DFT results

r2SCAN predicts that tetragonal ZrPd$_{6}$Ga in P4/mmm, no. 123 (remark: metallic, and in good metals electrons carry most of the heat) has a bulk-to-shear modulus ratio of 2.61, a longitudinal wave velocity of 5.00 km s⁻¹, a transverse sound velocity of 2.52 km s⁻¹, an average acoustic velocity of 2.82 km s⁻¹, a Θ$_{D}$ of 338 K and a κ$_{min}$ of 0.90 W/(m·K).

r2SCAN predicts that monoclinic Sc$_{3}$PdGe$_{3}$ in C2/m, no. 12 (remark: metallic, and in good metals electrons carry most of the heat) has a bulk-to-shear modulus ratio of 1.83, a longitudinal wave velocity of 5.61 km s⁻¹, a transverse sound velocity of 3.15 km s⁻¹, an average acoustic velocity of 3.51 km s⁻¹, a Θ$_{D}$ of 395 K and a κ$_{min}$ of 0.95 W/(m·K).

r2SCAN predicts that rhombohedral Y$_{8}$As$_{4}$PSe$_{3}$ in R$\bar{3}$m, no. 166 (remark: metallic, and in good metals electrons carry most of the heat) has a bulk-to-shear modulus ratio of 1.48, a longitudinal wave velocity of 5.37 km s⁻¹, a transverse sound velocity of 3.20 km s⁻¹, an average acoustic velocity of 3.55 km s⁻¹, a Θ$_{D}$ of 365 K and a κ$_{min}$ of 0.78 W/(m·K).

r2SCAN+U predicts that monoclinic lithium iron(III) pyrophosphate (LiFeP$_{2}$O$_{7}$) in P2$_{1}$, no. 4 has a bulk-to-shear modulus ratio of 1.43, a longitudinal wave velocity of 6.54 km s⁻¹, a transverse sound velocity of 3.93 km s⁻¹, an average acoustic velocity of 4.35 km s⁻¹, a Θ$_{D}$ of 570 K and a κ$_{min}$ of 1.6 W/(m·K).

r2SCAN+rVV10 predicts that monoclinic C$_{2}$H$_{6}$CsF$_{2}$Ga in C2/c, no. 15 has a bulk-to-shear modulus ratio of 2.12, a longitudinal wave velocity of 2.49 km s⁻¹, a transverse sound velocity of 1.34 km s⁻¹, an average acoustic velocity of 1.50 km s⁻¹, a Θ$_{D}$ of 190 K and a κ$_{min}$ of 0.52 W/(m·K).

r2SCAN gives tetragonal Sc$_{2}$Cu$_{2}$Zn in P4/mbm, no. 127 (remark: metallic, and in good metals electrons carry most of the heat) a bulk-to-shear modulus ratio of 2.80, a longitudinal wave velocity of 4.96 km s⁻¹, a transverse sound velocity of 2.44 km s⁻¹, an average acoustic velocity of 2.74 km s⁻¹, a Θ$_{D}$ of 319 K and a κ$_{min}$ of 0.84 W/(m·K).

r2SCAN+U gives ScV2O6 in Cm a bulk-to-shear modulus ratio of 3.81, a longitudinal wave velocity of 6.84 km s⁻¹, a transverse sound velocity of 3.02 km s⁻¹, an average acoustic velocity of 3.40 km s⁻¹, a Θ$_{D}$ of 453 K and a κ$_{min}$ of 1.4 W/(m·K).

In experiments on Ti0.2Ta0.8S2 (alloy), the Debye temperature is 165 K (powder, calorimetric, from T^3 term, counting one atom per formula unit, low-temperature heat capacity). r2SCAN+rVV10 predicts that rhombohedral TiTa$_{4}$S$_{10}$ in R3m, no. 160 (remark: metallic, and in good metals electrons carry most of the heat) has a bulk-to-shear modulus ratio of 1.75, a longitudinal wave velocity of 3.86 km s⁻¹, a transverse sound velocity of 2.20 km s⁻¹, an average acoustic velocity of 2.45 km s⁻¹, a Θ$_{D}$ of 270 K and a κ$_{min}$ of 0.63 W/(m·K).

r2SCAN predicts that cubic titanium monoantimonide (TiSb) in P2$_{1}$3, no. 198 (remark: metallic, and in good metals electrons carry most of the heat) has a bulk-to-shear modulus ratio of 1.91, a longitudinal wave velocity of 5.12 km s⁻¹, a transverse sound velocity of 2.84 km s⁻¹, an average acoustic velocity of 3.17 km s⁻¹, a Θ$_{D}$ of 349 K and a κ$_{min}$ of 0.83 W/(m·K).

r2SCAN predicts that V2SiO7 in Pa-3 has a bulk-to-shear modulus ratio of 1.35, a longitudinal wave velocity of 6.83 km s⁻¹, a transverse sound velocity of 4.17 km s⁻¹, an average acoustic velocity of 4.61 km s⁻¹, a Θ$_{D}$ of 576 K and a κ$_{min}$ of 1.5 W/(m·K).

r2SCAN predicts that orthorhombic Mn$_{5}$Al in Cmmm, no. 65 (remark: metallic, and in good metals electrons carry most of the heat) has a bulk-to-shear modulus ratio of 1.16, a longitudinal wave velocity of 5.14 km s⁻¹, a transverse sound velocity of 3.26 km s⁻¹, an average acoustic velocity of 3.58 km s⁻¹, a Θ$_{D}$ of 444 K and a κ$_{min}$ of 1.1 W/(m·K).

r2SCAN+U predicts that monoclinic Co$_{3}$Mn(PO$_{4}$)$_{4}$ in Pm, no. 6 has a bulk-to-shear modulus ratio of 1.21, a longitudinal wave velocity of 5.88 km s⁻¹, a transverse sound velocity of 3.69 km s⁻¹, an average acoustic velocity of 4.06 km s⁻¹, a Θ$_{D}$ of 541 K and a κ$_{min}$ of 1.5 W/(m·K).